DFT results

* polar orthorhombic (Pca21) Hf0.5Zr0.5O2 with La on 6.25% of the cation sites and compensating vacancies on 1.56% of the O sites, (111) film, biaxial strain ε = +1%, one quasi-random cation arrangement in a Hf15Zr15La2O63 cell: r²SCAN+rVV10 CN_eff(O) 3.3, mean interatomic distance from O to its bonded neighbors 2.147 Å
* scandium- and niobium-codoped HfO2, space group Pbcn (No. 60), cation-site fractions 12.5% Sc and 12.5% Nb, zero external stress, random alloy modelled by one Hf24Sc4Nb4O64 SQS: r²SCAN+rVV10 CN_eff(O) 2.9, mean interatomic distance from O to its bonded neighbors 2.065 Å
* tetragonal P42/nmc ZrO2 with Al and V substituting 6.25% and 6.25% of the cations, respectively, zero external stress, random alloy modelled by one Zr28Al2V2O64 SQS: r²SCAN+rVV10 (remark: the tetragonal cell is distorted, and is tetragonal only on average) CN_eff(O) 2.9, mean interatomic distance from O to its bonded neighbors 2.068 Å
* Hf0.5Zr0.5O2:Ti (Pca2₁, Ti on 6.25% of cation sites), in-plane lattice fixed to the polar phase's (111) plane at -2% biaxial strain, most stable orientation of this phase, one Hf15Zr15Ti2O64 special quasirandom structure: r²SCAN+rVV10 CN_eff(O) 3.4, mean interatomic distance from O to its bonded neighbors 2.113 Å
* polar orthorhombic (Pca21) HfO2 with Gd on 12.5% of the cation sites, Ce on 6.25% of the cation sites and compensating vacancies on 3.12% of the O sites, stress-free, one quasi-random Hf26Gd4Ce2O62 cell: r²SCAN+rVV10 (remark: the polar phase is strongly distorted) CN_eff(O) 3.4, mean interatomic distance from O to its bonded neighbors 2.154 Å
* antipolar orthorhombic Hf0.5Zr0.5O2 (space group Pbca) in which aluminum substitutes for 12.5% of the cations and fluorine for 6.25% of the anions, zero external stress, random alloy modelled by one Hf14Zr14Al4O60F4 SQS: r²SCAN+rVV10 CN_eff(O) 3.3, mean interatomic distance from O to its bonded neighbors 2.097 Å, CN_eff(F) 2.1, mean interatomic distance from F to its bonded neighbors 2.131 Å
* polar orthorhombic (Pca21) HfO2 with Gd on 3.12% of the cation sites, Sc on 3.12% of the cation sites and compensating vacancies on 1.56% of the O sites, stress-free, one quasi-random Hf30GdScO63 cell: r²SCAN+rVV10 CN_eff(O) 3.4, mean interatomic distance from O to its bonded neighbors 2.130 Å
* yttrium- and niobium-codoped HfO2, space group Pbcn (No. 60), cation-site fractions 3.12% Y and 3.12% Nb, zero external stress, random alloy modelled by one Hf30YNbO64 SQS: r²SCAN+rVV10 CN_eff(O) 2.9, mean interatomic distance from O to its bonded neighbors 2.079 Å
* C-doped m-Hf0.5Zr0.5O2 (P21/c), 6.25 cat% C, zero external stress, random alloy modelled by one Hf15Zr15C2O64 SQS: r²SCAN+rVV10 CN_eff(O) 3.1, mean interatomic distance from O to its bonded neighbors 2.048 Å
* tetragonal (P42/nmc) Hf0.5Zr0.5O2 with Ge on 6.25% of the cation sites, clamped to the polar phase's (111) plane at -3% biaxial strain, in its own lowest orientation, one quasi-random Hf15Zr15Ge2O64 cell: r²SCAN+rVV10 (remark: the tetragonal cell is distorted, and is tetragonal only on average) CN_eff(O) 3.0, mean interatomic distance from O to its bonded neighbors 2.090 Å
* Hf0.5Zr0.5O2:Ce (Pca2₁, Ce on 12.5% of cation sites), (001) film, biaxial strain ε = 0%, one quasi-random cation arrangement in a Hf14Zr14Ce4O64 cell: r²SCAN+rVV10 CN_eff(O) 3.4, mean interatomic distance from O to its bonded neighbors 2.153 Å
* cation-anion co-doped bulk AlN in the graphite-like hexagonal phase (sheets held planar, Be replacing 2.08% of cations and O replacing 2.08% of anions), zero external stress, random alloy modelled by one Al47BeN47O SQS: r²SCAN+rVV10 CN_eff(O) 3.9, mean interatomic distance from O to its bonded neighbors 1.955 Å
* barium-doped tetragonal Hf0.5Zr0.5O2 (space group P42/nmc) with Ba on 6.25% of its cation sites and compensating vacancies on 3.12% of its O sites, in-plane lattice fixed to the polar phase's (001) plane at -2% biaxial strain, most stable orientation of this phase, one Hf15Zr15Ba2O62 special quasirandom structure: r²SCAN+rVV10 (remark: the tetragonal cell is distorted, and is tetragonal only on average) CN_eff(O) 3.3, mean interatomic distance from O to its bonded neighbors 2.136 Å
* non-polar orthorhombic Hf0.5Zr0.5O2 (space group Pbcn) with substitutional tungsten at 6.25% of cation sites and charge-compensating vacancies at 3.12% of cation sites, zero external stress, random alloy modelled by one Zr15Hf14W2O64 SQS: r²SCAN+rVV10 CN_eff(O) 2.8, mean interatomic distance from O to its bonded neighbors 2.071 Å
* Ti-doped m-Hf0.5Zr0.5O2 (P21/c), 12.5 cat% Ti, in-plane lattice fixed to the polar phase's (001) plane at 0% biaxial strain, most stable orientation of this phase, one Hf14Zr14Ti4O64 special quasirandom structure: r²SCAN+rVV10 CN_eff(O) 3.4, mean interatomic distance from O to its bonded neighbors 2.115 Å
* vacancy-compensated Mg-doped Hf0.5Zr0.5O2 (monoclinic, P21/c) with 3.12% Mg on cation sites and 1.56% vacancies on O sites, in-plane lattice fixed to the polar phase's (111) plane at 0% biaxial strain, most stable orientation of this phase, one Zr16Hf15MgO63 special quasirandom structure: r²SCAN+rVV10 (remark: the monoclinic phase is strongly distorted) CN_eff(O) 3.2, mean interatomic distance from O to its bonded neighbors 2.124 Å